| crystal | case | theory | remark | mean Cl-Cu ICOHP (added Cl bonded to 2 Cu) [eV] | mean Cl-Cu bond order ICOBI (added Cl bonded to 2 Cu) |
|---|---|---|---|---|---|
| originally bare Cu2O(111) in which 4.8 O per nm² were replaced by 2 Cl apiece | surface unit cell of 1.24 nm² | r2SCAN+rVV10 | a rebuilt layer, which a real surface needn't reach; from a provisional projection | -2.49 | 0.36 |